First-principles data

an extra Ca atom in fluorosilicate glass (SiOF) with 7% F, charge +2, Fermi level at mid-gap, mean over cells' lowest sites by DD-PBE0 on r2SCAN geometries (remark: not checked against measurements; the glass is a bond-switching model) => solution energy relative to an isolated Ca atom -4.99 eV
monoclinic HfO2, complex of Al replacing Hf and interstitial H, charge -1, spin 1/2, about C1 symmetry, nucleus: Al with 6 O at 1.87 to 2.13 Å, part of the defect, 4.24 Å from the atom with the most spin by DFT-HSE06 (remark: this charge is never the stable one; the isotropic part lacks core polarization) => aluminum-27 A-tensor principal value closest to zero 0.39 MHz, aluminum-27 A-tensor principal value ranked second by magnitude 0.45 MHz, largest-magnitude principal component of A(²⁷Al) 0.76 MHz
Mg-doped monoclinic Hf0.5Zr0.5O2 (P21/c) with Mg on 3.12% of cation sites and charge-compensating vacancies on 1.56% of O sites, ε_xx = ε_yy = -2% referred to the polar phase's (001) plane, this phase's own lowest-energy orientation, one SQS realization, Zr16Hf15MgO63 by r2SCAN+rVV10 => ECN of O 3.4, d_mean(O), bond length 2.112 angstrom
pair of neutral Si and Cd atoms in vacuum, lowest-energy state found, with respect to the isolated atoms by scalar-relativistic CCSD(T) (remark: not checked against measurements) => interatomic potential energy U(r) at r = 0.2 Å 11879.9 eV, interatomic potential energy U(r) at r = 0.25 Å 7305.8 eV, interatomic potential energy U(r) at r = 0.3 Å 4847.5 eV, interatomic potential energy U(r) at r = 0.35 Å 3377.2 eV, interatomic potential energy U(r) at r = 0.4 Å 2379.4 eV, interatomic potential energy U(r) at r = 0.45 Å 1705.6 eV
gas-phase dissociative electron attachment e⁻ + Hf(EtCp)(NMe2) → Hf(EtCp)⁻ + NMe2 by r2SCAN-D4//ωB97X-D3(BJ) (remark: not checked against measurements; a ground state's spin is unsure) => 0 K thermochemical threshold energy 3.21 eV
isolated ruthenium adatom on the (110) surface of tantalum subjected to 3% tensile biaxial strain by transition-state theory on RPBE with r2SCAN+rVV10's prefactor (remark: not checked against measurements) => rate constant k_hop(25 °C) per path, easiest direction 4.0 s⁻¹, rate constant k_hop(100 °C) per path, easiest direction 840 s⁻¹, rate constant k_hop(250 °C) per path, easiest direction 380000 s⁻¹, rate constant k_hop(400 °C) per path, easiest direction 1.1e+07 s⁻¹
1L MoS2 covered by amorphous Al2O3, O atom (bonded to 1 H at 0.96 Å and 2 Al at 1.80 to 1.86 Å; 1.7 Å into the amorphous Al2O3 from the interface) in a stack by r2SCAN ΔSCF on HSE06+D3(BJ) geometries (remark: atoms' shifts narrowly missed their lab check; one small model of the interface) => O 1s core-level shift with respect to the mean binding energy in the a-Al2O3 interior 1.84 eV
CH3CH2CH2C_ads → CH3CH2CHC_ads + H_ads on aluminum-terminated Al3Ti(110) by optB88-vdW//rev-vdW-DF2 (remark: not checked against measurements) => Δ_rE for separately adsorbed species 0.28 eV
MgCl2 (10-14), reaction Mg* + Cl* + H2O(g) → Mg(OH)* + HCl(g) at a top Mg atom (originally bonded to 5 Cl), in-plane supercell area: 1.56 nm2 by RPBE//r2SCAN+rVV10 (remark: not checked against measurements) => reaction energy of the ligand uptake step -0.01 eV
amorphous SiO2 with 4.1 OH per nm², loss peak (mostly the Si-H stretch of SiH bonded to two Cl and O) in the infrared difference spectrum (after less before, reacting groups only, field normal to the surface, 20 cm-1 line width) of the step O-SiHCl2* + H2O → O-SiHCl(OH)* + HCl (earlier: SiHCl3 binds at O-H and loses Cl as HCl), 1.5 nm² cell by r2SCAN+rVV10 (remark: such values missed their lab check in r2SCAN+rVV10; one small patch, and a learned potential made the glass; the product may have lower forms) => harmonic frequency 2335 cm^-1
the gas-phase reaction Co(MeCp)2 + H2 → Co(MeCp)H + MeCpH by transition-state theory on ωB97M-V//PBE0-D3(BJ) (remark: not checked against measurements; a ground state's spin is unsure; the products need a change of spin; oxidative addition wasn't searched) => log10(k_obs/s⁻¹) under pseudo-first-order conditions, 100 Pa co-reactant, 200 °C -12.6, log10(k_obs/s⁻¹) under pseudo-first-order conditions, 100 Pa co-reactant, 300 °C -9.7, log10(k_obs/s⁻¹) under pseudo-first-order conditions, 100 Pa co-reactant, 400 °C -7.7
amorphous InGaZnO4, In atom (bonded to 4 O; to 5 O without the defect; 2.76 Å from the defect) at an O vacancy holding one H (charge +1; as H on metal; the missing O was bonded to 3 In and 1 Zn; nearest metals Zn at 2.1 Å, In at 2.1 Å, In at 2.6 Å, In at 2.8 Å and Ga at 3.0 Å) by HSE06 on r2SCAN geometries (remark: such values missed their lab check, which had only other elements; a learned potential made the glass; the structure isn't a minimum in HSE06) => ¹¹⁵In NMR quadrupolar coupling parameter C_Q -304 MHz